First-principles data

| Compound | Space group | System | Method | Result | experimental value |
|---|---|---|---|---|---|
| LaRhSi | P2_13, No. 198 | - | r2SCAN | ρ 6.87 g/cc; decomposition energy ΔEd (compound minus competing phases) -34 meV atom⁻¹; E_coh per atom 5.73 eV per atom; total density of states (TDOS) at EF 0.31 per eV per atom | - |
| Na3YO2(OH)2 | R-3m | - | r2SCAN | ρ 3.31 g/cc; decomposition energy ΔEd (compound minus competing phases) 79 meV atom⁻¹; E_coh per atom 4.34 eV per atom | - |
| americium(II) oxide (AmO) | Fm-3m, No. 225 | - | r2SCAN | ρ 13.43 g/cc; decomposition energy ΔEd (compound minus competing phases) 34 meV atom⁻¹; E_coh per atom 5.36 eV per atom; total density of states (TDOS) at EF 0.57 per eV per atom | density 13.397 g/cm³ (fcc) |
| Sr2SnF6 | P4/nmm, No. 129 | - | r2SCAN+rVV10 | ρ 4.84 g/cc; decomposition energy ΔEd (compound minus competing phases) 17 meV atom⁻¹; E_coh per atom 5.07 eV per atom | - |
| hexagonal rhodium monoboride | - | - | r2SCAN | ρ 9.35 g/cc; decomposition energy ΔEd (compound minus competing phases) -64 meV atom⁻¹; E_coh per atom 6.25 eV per atom; total density of states (TDOS) at EF 0.13 per eV per atom | - |
| Ca2Cu | I4/mmm, No. 139 | - | r2SCAN | ρ 2.80 g/cc; decomposition energy ΔEd (compound minus competing phases) 74 meV atom⁻¹; E_coh per atom 2.70 eV per atom; total density of states (TDOS) at EF 0.86 per eV per atom | - |
| BiMnSbO6 | P312, No. 149 | - | r2SCAN+U | ρ 7.01 g/cc; decomposition energy ΔEd (compound minus competing phases) -6 meV atom⁻¹ | - |
| LuFe4Ge2 | Pnnm, No. 58 | - | r2SCAN | ρ 8.82 g/cc; decomposition energy ΔEd (compound minus competing phases) 28 meV atom⁻¹; E_coh per atom 4.67 eV per atom; total density of states (TDOS) at EF 0.45 per eV per atom | - |
| La3Sb | Pm-3m | - | PBE | ρ 7.12 g/cc; decomposition energy ΔEd (compound minus competing phases) 57 meV atom⁻¹; E_coh per atom 4.47 eV per atom; total density of states (TDOS) at EF 1.22 per eV per atom | - |
| B1 baria | - | - | r2SCAN | ρ 5.98 g/cc; decomposition energy ΔEd (compound minus competing phases) -511 meV atom⁻¹; E_coh per atom 5.20 eV per atom | density 5.992 g/cm³, cohesive energy 983 kJ/mol (298.15 K, enthalpy of atomisation at 298 K) |
| BaZr2TeS3 | I4/mmm, No. 139 | - | r2SCAN+rVV10 | ρ 5.04 g/cc; decomposition energy ΔEd (compound minus competing phases) 6 meV atom⁻¹; E_coh per atom 5.65 eV per atom; total density of states (TDOS) at EF 0.19 per eV per atom | - |
| Ti7N8 | Fm-3m, No. 225 | - | r2SCAN | ρ 5.01 g/cc; E_coh per atom 6.57 eV per atom; total density of states (TDOS) at EF 0.33 per eV per atom | - |
| GdCoC | P42/mmc | - | r2SCAN | ρ 8.06 g/cc; decomposition energy ΔEd (compound minus competing phases) -11 meV atom⁻¹; E_coh per atom 5.74 eV per atom; total density of states (TDOS) at EF 0.49 per eV per atom | - |
| CsNbB2O6 | Pmn2_1, No. 31 | - | r2SCAN | ρ 3.86 g/cc; decomposition energy ΔEd (compound minus competing phases) -18 meV atom⁻¹; E_coh per atom 6.37 eV per atom | - |
| BaSrPt | R3m, No. 160 | - | r2SCAN | ρ 5.50 g/cc; decomposition energy ΔEd (compound minus competing phases) 21 meV atom⁻¹; E_coh per atom 3.86 eV per atom; total density of states (TDOS) at EF 0.38 per eV per atom | - |
| ordered BSe0.5S0.5 | P2/m, No. 10 | - | rev-vdW-DF2 | ρ 3.68 g/cc; decomposition energy ΔEd (compound minus competing phases) 19 meV atom⁻¹ | - |
| Li2Ba2P | R-3m | - | r2SCAN | ρ 3.15 g/cc; decomposition energy ΔEd (compound minus competing phases) 98 meV atom⁻¹; E_coh per atom 2.69 eV per atom; total density of states (TDOS) at EF 0.48 per eV per atom | - |
| InGaSe3 | P-3m1, No. 164 | - | optB86b-vdW | ρ 5.39 g/cc; decomposition energy ΔEd (compound minus competing phases) 30 meV atom⁻¹ | - |
| ScWB4 | Immm | - | r2SCAN | ρ 8.32 g/cc; decomposition energy ΔEd (compound minus competing phases) 60 meV atom⁻¹; E_coh per atom 6.78 eV per atom; total density of states (TDOS) at EF 0.27 per eV per atom | - |
| BaPt2Ge2 | I4/mmm, No. 139 | - | r2SCAN | ρ 9.91 g/cc; E_coh per atom 5.00 eV per atom; total density of states (TDOS) at EF 0.488 per eV per atom | - |
| half-Heusler HfPtGe | F-43m, No. 216 | - | r2SCAN+rVV10 | ρ 12.94 g/cc; decomposition energy ΔEd (compound minus competing phases) -211 meV atom⁻¹; E_coh per atom 6.68 eV per atom | - |
| Sb2Te5O16F8 | P-1, No. 2 | - | r2SCAN+rVV10 | ρ 5.78 g/cc; decomposition energy ΔEd (compound minus competing phases) 25 meV atom⁻¹; E_coh per atom 3.74 eV per atom | - |
| ordered Hf0.5Zr0.5O | P31m, No. 157 | - | r2SCAN | ρ 9.90 g/cc; decomposition energy ΔEd (compound minus competing phases) 37 meV atom⁻¹; E_coh per atom 7.28 eV per atom; total density of states (TDOS) at EF 0.01 per eV per atom | - |
| BCT-zinc monoxide | - | - | r2SCAN+rVV10 | ρ 5.53 g/cc; decomposition energy ΔEd (compound minus competing phases) 38 meV atom⁻¹; E_coh per atom 3.89 eV per atom | ZnO (P63mc): cohesive energy 3.78 eV per atom (printed per chemical bond, four bonds per atom pair); ZnO (zincite, P63mc): density 5.606 g/cm³ |
| HoSbTe | Cmcm, No. 63 | - | PBE | ρ 6.81 g/cc; decomposition energy ΔEd (compound minus competing phases) 107 meV atom⁻¹; total density of states (TDOS) at EF 0.10 per eV per atom | - |
| Er3Cu4Si4 | Immm | - | r2SCAN | ρ 8.06 g/cc; decomposition energy ΔEd (compound minus competing phases) -6 meV atom⁻¹; total density of states (TDOS) at EF 0.20 per eV per atom | - |
| SrAuSi | I-4m2, No. 119 | - | r2SCAN | ρ 7.11 g/cc; E_coh per atom 3.97 eV per atom; total density of states (TDOS) at EF 0.617 per eV per atom | - |
| zinc perrhenate (ZnRe2O8) | P-3m1, No. 164 | - | r2SCAN | ρ 5.24 g/cc; decomposition energy ΔEd (compound minus competing phases) -107 meV atom⁻¹; E_coh per atom 5.32 eV per atom | ZnRe2O8 (phase not stated): density 5.46 g/cm³ |
| AgCuO2 | C2/m, No. 12 | - | r2SCAN | ρ 7.03 g/cc; E_coh per atom 3.59 eV per atom; total density of states (TDOS) at EF 0.153 per eV per atom | - |
| Rb6Sr3P4S16 | I-4, No. 82 | no spin | r2SCAN+rVV10 | ρ 2.89 g/cc; E_coh per atom 3.83 eV per atom | - |
| AcBO3 | P2_1/m, No. 11 | - | r2SCAN+rVV10 | ρ 6.88 g/cc; decomposition energy ΔEd (compound minus competing phases) 21 meV atom⁻¹; E_coh per atom 7.13 eV per atom | - |
| La3Au4Ge4 | P-4m2, No. 115 | - | r2SCAN | ρ 9.94 g/cc; decomposition energy ΔEd (compound minus competing phases) 7 meV atom⁻¹; E_coh per atom 4.54 eV per atom; total density of states (TDOS) at EF 0.38 per eV per atom | - |